DFT results

| crystal | symmetry | system | theory | remark | result |
|---|---|---|---|---|---|
| Ti2Al2C3 | C2/m | - | OFR2 | - | volume 11.3 Å³/atom |
| Gd6As2P3Te | C2/m | - | DFT (PBEsol) | - | bulk modulus 80 GPa |
| Li₂Ti₃TaO₈ | P4₃32, No. 212 | - | DFT (PBEsol) | - | lowest optical phonon at the zone centre (negative if imaginary) 79.23 cm⁻¹ |
| MnFe₃PtNi₃ | Imm2, No. 44 | under biaxial strain of +1% in the (001) plane | PET-OMat-S (machine-learned potential) | - | energy relative to the unstrained cell 0.942 meV/atom; mean in-plane stress, positive in tension 1.209 GPa |
| Ti2Al7 | Fmmm | - | EAM (force field) | - | bulk modulus 62 GPa |
| Cd3ZnTe2Se2 | Cm | P1 order with 50% unlike pairs | Stillinger-Weber (force field) | - | bulk modulus 52 GPa |
| BaBiSe2F | P4/nmm | +0.5% uniaxial strain along [110] | GW (G₀W₀@r²SCAN) | - | computed band gap 1.13 eV |
| Cd₄Zn₂S₃Te₃ | Cm, No. 8 | +1% (001) biaxial strain, out-of-plane dimension fixed | AM05 | - | computed smallest direct gap 0.232 eV |
| Mn₃Ir | Pm-3m, No. 221 | - | BEEF-vdW | - | magnetic moment 0.64 μB/atom |
| KFeO₃ | R-3, No. 148 | - | LAK | - | largest spin moment on one atom 2.680 μB |
| La₂Ru₂GaSi | P4mm, No. 99 | at the lattice parameters of La₂Ru₂SnSi | HSE12s+SOC | - | density of states within about 0.2 eV of the Fermi level 0.753 states/eV per atom |
| monoclinic copper germanium sulfide | Cc, No. 9 | - | r2SCAN meta-GGA | - | median energy of the optical transitions 3.433 eV; energy relative to the Imm2 order -2.436 meV/atom |
| MgPd₆Al | P4/mmm, No. 123 | - | DFT (PBEsol) | - | elastic constant C33 204.3 GPa; elastic constant C44 83.86 GPa; Poisson's ratio (Hill average) 0.365; longitudinal speed of sound in a polycrystal 4.889 km/s; transverse speed of sound in a polycrystal 2.255 km/s; elastic Debye temperature 309.6 K |
| C2H8ClN5O | P-1 | -1.5% uniaxial strain along [001] | DFT-LDA | doubtful | electron effective mass 5.97 m_e |
| La2Pd2Ag | Cmmm | - | SCAN | - | density of states within about 0.2 eV of the Fermi level 0.623 states/eV per atom |
| Ag₂ZnSnS₃Te | Cm, No. 8 | under +4.5% shear between [100] and [010] | MN15 | - | computed band gap 2.31 eV |
| Fe₂In₃ | P-3m1, No. 164 | - | DFT (PBEsol) | - | magnetic moment 0.86 μB/atom |
| SrMg₂P₂ | I4/mmm, No. 139 | - | HSE06 hybrid DFT | - | formation energy -0.94 eV/atom |
| HfZrTiN₃ | P2/m, No. 10 | - | PET-MAD-S 1.6 (machine-learned potential) | - | shear modulus (Hill average) 138.5 GPa; Young's modulus (Hill average) 344.5 GPa; Poisson's ratio (Hill average) 0.244; longitudinal speed of sound in a polycrystal 6.762 km/s; transverse speed of sound in a polycrystal 3.936 km/s; elastic Debye temperature 582.2 K |
| C₃H₅AuClN | P2₁/m, No. 11 | at a pressure of 2 GPa | HSE06+D3 | - | electron effective mass 1.85 m_e |
| Zn₄Pd₂GaAl | P-6m2, No. 187 | - | PET-OMat-S (machine-learned potential) | without LO-TO splitting | highest zone-center phonon 310 cm-1 |
| MgIn₂SiN₄ | I-42m, No. 121 | - | M06-SX | - | computed band gap 2.83 eV |
| TiTaNiGe₅ | P4/mmm, No. 123 | - | DFT (PBEsol) | without LO-TO splitting | highest zone-center phonon 275 cm-1 |
| barium orthosilicate (Ba₂SiO₄) | P2₁/m, No. 11 | - | LAK | - | electron effective mass 0.48 m_e |
| Fe₂Pd₃Au | P4/mmm, No. 123 | FM | DFT (PBEsol) | - | volume 14.0 Å³/atom |
| Pt₃Ni₂CuAl₆ | Cmmm, No. 65 | - | DFT-LDA | doubtful: it includes the strain energy of another functional's geometry | formation energy -0.74 eV/atom |
| Ta₂MoSe₄Te₂ | P3m1, No. 156 | under biaxial strain of +4.5% in the (0001) plane | HSE06 hybrid DFT | - | density of states within about 0.2 eV of the Fermi level 0.586 states/eV per atom |
| CN₂OSe₂ | P2₁2₁2₁, No. 19 | - | r²SCAN+D3(BJ) | - | lattice constant a 4.427 Å; lattice constant b 9.123 Å; lattice constant c 10.79 Å; density 3.262 g/cm³; mean distance to the nearest neighbour 1.530 Å |
| In₄AlP₄Sb | R3m, No. 160 | uniaxial [0001] strain of -1% | GFN1-xTB (tight binding) | - | volume 26.3 Å³/atom |
| Al₈N₇As | Fmm2, No. 42 | - | PET-OMAD-S+D3(BJ) (machine-learned potential) | without LO-TO splitting | highest zone-center phonon 719 cm-1 |
| GeTa₂C₂Sn | I-4m2, No. 119 | - | r2SCAN meta-GGA | - | density of states within about 0.2 eV of the Fermi level 0.776 states/eV per atom |
| YCuS₂ | C2/m, No. 12 | - | HSE12s | without LO-TO splitting | highest zone-center phonon 329 cm-1 |